Calculated properties

tetragonal Fe4LaCaSi4 in P4/mmm by r2SCAN => calculated band gap 0.00 eV
ScI3 in P63/m by HISS => calculated band gap 3.18 eV